{"formula": "a free-standing (001) film of 8 cation layers cut from tetragonal (P42/nmc) ZrO2", "case": "indexed on a 3.6 × 3.6 × 5.2 Å cell, with 2 × (O replaced by 2 F) on each face per 26 Å² cell", "xc": "r2SCAN+rVV10", "remark": "not checked against measurements; the film left that phase as it relaxed, and what it became depends on the search", "surface excess energy per unit area, averaged over the top and bottom surfaces and referenced to the crystal and free HF and H₂O at 0 K [J/m^2]": -1.253, "relative energy ΔE with the bulk m-phase (P21/c) and isolated HF and H₂O at 0 K as reference states [meV per cation]": -191.7, "ΔE per O → 2 F exchange vs. the bare slab (HF in, H₂O out, negative if favorable) [eV]": -2.342, "absolute electrostatic potential energy difference between the vacuum regions on either side of the slab [eV]": 0.01}
{"formula": "unsupported 6-cation-layer (001) slab cleaved from ferroelectric o-HfO₂ (Pca21)", "case": "polar axis along c, F⁻ added to the positive face and F substituted for O on the negative face, 2 of each per 26 Å² cell, face polarity as cut", "xc": "r2SCAN+rVV10", "remark": "not checked against measurements; the film left that phase as it relaxed, and what it became depends on the search", "surface excess energy per unit area, averaged over the top and bottom surfaces and referenced to the crystal and free HF and H₂O at 0 K [J/m^2]": 0.021, "relative energy ΔE with the bulk m-phase (P21/c) and isolated HF and H₂O at 0 K as reference states [meV per cation]": 50.6, "difference in vacuum energy level, positively poled face minus negatively poled face [eV]": 0.00}
{"formula": "unsupported 5-cation-layer (111) slab cleaved from ferroelectric o-Hf₀.₅Zr₀.₅O₂ (Pca21)", "case": "[001] polar axis, layer-by-layer Hf/Zr ordering, biaxial strain ε = +1.5%, adsorbate-free", "xc": "r2SCAN on r2SCAN+rVV10 geometries", "remark": "not checked against measurements; includes the effect of the field from its faces' net charge", "surface excess energy per unit area, averaged over both sides and referenced to the equally strained crystal [J/m^2]": 1.447, "excess energy over the strain-free bulk monoclinic polymorph (P21/c) [meV per cation]": 488.1}